DFT results

Ca2SbI [No. 166] was studied in G0W0@r2SCAN (with r2SCAN's spin-orbit coupling added), where its computed least direct gap by G0W0 with spin-orbit coupling equals 2.37 eV and its computed excess of the least direct gap over the band gap by G0W0 with spin-orbit coupling equals 0.19 eV.
Within G0W0@r2SCAN (with r2SCAN's spin-orbit coupling added), NaAgO [I4/mmm] is found to have a computed least direct gap by G0W0 with spin-orbit coupling of 3.03 eV and a computed excess of the least direct gap over the band gap by G0W0 with spin-orbit coupling of 0.16 eV.
BaAlGeH [No. 156] was studied in G0W0@r2SCAN (with r2SCAN's spin-orbit coupling added), where its computed least direct gap by G0W0 with spin-orbit coupling equals 1.71 eV and its computed excess of the least direct gap over the band gap by G0W0 with spin-orbit coupling equals 0.44 eV.
Within G0W0@r2SCAN (with r2SCAN's spin-orbit coupling added), CsZn2AsH2 [No. 164] is found to have a computed least direct gap by G0W0 with spin-orbit coupling of 2.00 eV and a computed excess of the least direct gap over the band gap by G0W0 with spin-orbit coupling of 0.23 eV.
Within G0W0@r2SCAN (with r2SCAN's spin-orbit coupling added), RbTl3(TeO3)2 [No. 4] is found to have a computed least direct gap by G0W0 with spin-orbit coupling of 3.78 eV and a computed excess of the least direct gap over the band gap by G0W0 with spin-orbit coupling of 0.26 eV.
Within G0W0@r2SCAN (with r2SCAN's spin-orbit coupling added), BeHI [No. 33] is found to have a computed least direct gap by G0W0 with spin-orbit coupling of 5.86 eV and a computed excess of the least direct gap over the band gap by G0W0 with spin-orbit coupling of 0.05 eV.
Within G0W0@r2SCAN (with r2SCAN's spin-orbit coupling added), RaBaNH [R-3m] is found to have a computed least direct gap by G0W0 with spin-orbit coupling of 2.22 eV and a computed excess of the least direct gap over the band gap by G0W0 with spin-orbit coupling of 0.05 eV.
mercurous perrhenate [No. 14] was studied in G0W0@r2SCAN (with r2SCAN's spin-orbit coupling added), where its computed least direct gap by G0W0 with spin-orbit coupling equals 4.54 eV and its computed excess of the least direct gap over the band gap by G0W0 with spin-orbit coupling equals 0.00 eV.
CsLaTe2 [R-3m] was studied in G0W0@r2SCAN (with r2SCAN's spin-orbit coupling added), where its computed least direct gap by G0W0 with spin-orbit coupling equals 2.94 eV and its computed excess of the least direct gap over the band gap by G0W0 with spin-orbit coupling equals 0.60 eV.
Cs2I5Br [R3m] was studied in G0W0@r2SCAN (with r2SCAN's spin-orbit coupling added), where its computed least direct gap by G0W0 with spin-orbit coupling equals 3.58 eV and its computed excess of the least direct gap over the band gap by G0W0 with spin-orbit coupling equals 0.30 eV.
Within G0W0@r2SCAN (with r2SCAN's spin-orbit coupling added), CsAuO [No. 139] is found to have a computed least direct gap by G0W0 with spin-orbit coupling of 2.84 eV and a computed excess of the least direct gap over the band gap by G0W0 with spin-orbit coupling of 0.01 eV.
PbTiGeO5 [P1] was studied in G0W0@r2SCAN (with r2SCAN's spin-orbit coupling added), where its computed least direct gap by G0W0 with spin-orbit coupling equals 4.20 eV and its computed excess of the least direct gap over the band gap by G0W0 with spin-orbit coupling equals 0.06 eV.
Tl4Sn2SiO3(PO4)2 [No. 4] was studied in G0W0@r2SCAN (with r2SCAN's spin-orbit coupling added), where its computed least direct gap by G0W0 with spin-orbit coupling equals 4.12 eV and its computed excess of the least direct gap over the band gap by G0W0 with spin-orbit coupling equals 0.00 eV.
FrLi(N3)2 [No. 122] was studied in G0W0@r2SCAN (with r2SCAN's spin-orbit coupling added), where its computed least direct gap by G0W0 with spin-orbit coupling equals 7.62 eV and its computed excess of the least direct gap over the band gap by G0W0 with spin-orbit coupling equals 0.06 eV.
Within G0W0@r2SCAN, LiBe2BS4 [I-4] is found to have a computed least direct gap by G0W0 with spin-orbit coupling of 4.37 eV and a computed excess of the least direct gap over the band gap by G0W0 with spin-orbit coupling of 0.00 eV.
Within G0W0@r2SCAN (with r2SCAN's spin-orbit coupling added), Li2HgO2 [No. 139] is found to have a computed least direct gap by G0W0 with spin-orbit coupling of 2.27 eV and a computed excess of the least direct gap over the band gap by G0W0 with spin-orbit coupling of 0.04 eV.
MgIn2SnP4 [I-42m] was studied in G0W0@r2SCAN (with r2SCAN's spin-orbit coupling added), where its computed least direct gap by G0W0 with spin-orbit coupling equals 1.88 eV and its computed excess of the least direct gap over the band gap by G0W0 with spin-orbit coupling equals 0.00 eV.
Within G0W0@r2SCAN (with r2SCAN's spin-orbit coupling added), Ba4Sb2O [No. 107] is found to have a computed least direct gap by G0W0 with spin-orbit coupling of 1.38 eV and a computed excess of the least direct gap over the band gap by G0W0 with spin-orbit coupling of 0.00 eV.
Within G0W0@r2SCAN (with r2SCAN's spin-orbit coupling added), ordered BaSe0.5S1.5 [No. 1] is found to have a computed least direct gap by G0W0 with spin-orbit coupling of 3.14 eV and a computed excess of the least direct gap over the band gap by G0W0 with spin-orbit coupling of 0.31 eV.
Within G0W0@r2SCAN (with r2SCAN's spin-orbit coupling added), Cs2BiH [No. 63] is found to have a computed least direct gap by G0W0 with spin-orbit coupling of 1.31 eV and a computed excess of the least direct gap over the band gap by G0W0 with spin-orbit coupling of 0.00 eV.
MgCdS2 [Pna21] was studied in G0W0@r2SCAN (with r2SCAN's spin-orbit coupling added), where its computed least direct gap by G0W0 with spin-orbit coupling equals 3.89 eV and its computed excess of the least direct gap over the band gap by G0W0 with spin-orbit coupling equals 0.00 eV.
Within G0W0@r2SCAN (with r2SCAN's spin-orbit coupling added), InGaS3 [No. 156] is found to have a computed least direct gap by G0W0 with spin-orbit coupling of 2.31 eV and a computed excess of the least direct gap over the band gap by G0W0 with spin-orbit coupling of 0.02 eV.
Within G0W0@r2SCAN (with r2SCAN's spin-orbit coupling added), AgScSe2 [No. 166] is found to have a computed least direct gap by G0W0 with spin-orbit coupling of 2.68 eV and a computed excess of the least direct gap over the band gap by G0W0 with spin-orbit coupling of 0.62 eV.
Within G0W0@r2SCAN (with r2SCAN's spin-orbit coupling added), antimony telluride iodide [No. 12] is found to have a computed least direct gap by G0W0 with spin-orbit coupling of 1.60 eV and a computed excess of the least direct gap over the band gap by G0W0 with spin-orbit coupling of 0.32 eV.
Within G0W0@r2SCAN (with r2SCAN's spin-orbit coupling added), CaHgO2 [No. 166] is found to have a computed least direct gap by G0W0 with spin-orbit coupling of 4.74 eV and a computed excess of the least direct gap over the band gap by G0W0 with spin-orbit coupling of 0.47 eV.
LiAsTe2 [No. 166] was studied in G0W0@r2SCAN (with r2SCAN's spin-orbit coupling added), where its computed least direct gap by G0W0 with spin-orbit coupling equals 1.40 eV and its computed excess of the least direct gap over the band gap by G0W0 with spin-orbit coupling equals 0.29 eV.
Tl2Se3Cl2 [No. 5] was studied in G0W0@r2SCAN (with r2SCAN's spin-orbit coupling added), where its computed least direct gap by G0W0 with spin-orbit coupling equals 2.89 eV and its computed excess of the least direct gap over the band gap by G0W0 with spin-orbit coupling equals 0.09 eV.
Within G0W0@r2SCAN (with r2SCAN's spin-orbit coupling added), RbNbS3 [Cmc21] is found to have a computed least direct gap by G0W0 with spin-orbit coupling of 1.63 eV and a computed excess of the least direct gap over the band gap by G0W0 with spin-orbit coupling of 0.00 eV.
Within G0W0@r2SCAN (with r2SCAN's spin-orbit coupling added), TlCaBr2Cl [No. 38] is found to have a computed least direct gap by G0W0 with spin-orbit coupling of 6.29 eV and a computed excess of the least direct gap over the band gap by G0W0 with spin-orbit coupling of 0.21 eV.
Within G0W0@r2SCAN (with r2SCAN's spin-orbit coupling added), tristrontium tungstate [No. 14] is found to have a computed least direct gap by G0W0 with spin-orbit coupling of 5.24 eV and a computed excess of the least direct gap over the band gap by G0W0 with spin-orbit coupling of 0.18 eV.
Ca2AsI [R-3m] was studied in G0W0@r2SCAN (with r2SCAN's spin-orbit coupling added), where its computed least direct gap by G0W0 with spin-orbit coupling equals 3.28 eV and its computed excess of the least direct gap over the band gap by G0W0 with spin-orbit coupling equals 0.40 eV.
Within G0W0@r2SCAN (with r2SCAN's spin-orbit coupling added), Ba2AsCl [No. 166] is found to have a computed least direct gap by G0W0 with spin-orbit coupling of 2.29 eV and a computed excess of the least direct gap over the band gap by G0W0 with spin-orbit coupling of 0.07 eV.